At the rev-vdW-DF2 level, the band of the Si-Si stretch of SiH3 bonded to Si (mixed with the motion of the slab's own bonds; one mode per cell) at the reacting site after the step Si2H6(g) → SiH3* + SiH3* (at the two atoms of one dimer (bare Si and bare Ge)) on otherwise H-covered Si(001)-2×1 (2.4 nm² cell) (remark: not checked against measurements; the product may have lower forms) shows an IR intensity per cell with the field normal to the surface of 0.0 km/mol.
According to GGA-PBEsol, the band of the O-H stretch of weakly hydrogen-bonded OH bonded to Hf and Si (one mode per cell) at the reacting site after the step O-HfCl3* + N2H4 → O-HfCl2(NHNH2)* + HCl (earlier: HfCl4 binds at O-H and loses Cl as HCl) on SiO2(101) (α-cristobalite, 4.9 single silanols/nm²) (1.6 nm² surface cell) (remark: not checked against measurements; the product may have lower forms) has an IR intensity per cell with the field normal to the surface of 2.5 km/mol.